DFT results

When the H-transfer step from adsorbed Mo(OH)F$_{4}$ to the Mo(110) surface, Mo(OH)F$_{4}$* → MoOF$_{4}$* + H* is calculated with rev-vdW-DF2, the O-H distance in the transition state (breaking bond) is 1.26 Å, the magnitude of the transition state's imaginary frequency (rigid slab) is 1434 cm-1, the net Bader charge on the adsorbate in the transition state is -1.58 e and the zero-point correction to the forward barrier is -0.20 eV.

We ran rev-vdW-DF2 on the H$_{2}$O(a) + O(a) → 2 OH(a) step at the rhodium (111) surface and found that its O-H distance in the transition state (breaking bond) is 1.32 Å, its H-O distance in the transition state (forming bond) is 1.14 Å, its magnitude of the transition state's imaginary frequency (rigid slab) is 608 cm-1, its net Bader charge on the adsorbate in the transition state is -0.81 e and its zero-point correction to the forward barrier is -0.10 eV.

We ran rev-vdW-DF2 on the elementary step hfac* + H$_{2}$O* → H(hfac)* + OH* over Ru(0001) (Hhfac: hexafluoroacetylacetone (enol), hfac: hexafluoroacetylacetonate) and found that its O-H distance in the transition state (breaking bond) is 1.41 Å, its O-H distance in the transition state (forming bond) is 1.09 Å, its magnitude of the transition state's imaginary frequency (rigid slab) is 256 cm-1, its net Bader charge on the adsorbate in the transition state is -1.51 e and its zero-point correction to the forward barrier is -0.07 eV.

When CH$_{3}$OH(ads) → CH$_{3}$O(ads) + H(ads) on Si-terminated tetragonal MoSi$_{2}$(112) is calculated with rev-vdW-DF2, the O-H distance in the transition state (breaking bond) is 1.30 Å, the magnitude of the transition state's imaginary frequency (rigid slab) is 1147 cm-1, the net Bader charge on the adsorbate in the transition state is -0.52 e and the zero-point correction to the forward barrier is -0.19 eV.